L12 NbCo3, NM calculation
functional: DFT (r2SCAN)
density: 9.59 g/cm³
cohesive energy: 5.13 eV/atom
total density of states (TDOS) at EF: 0.67 per eV per atom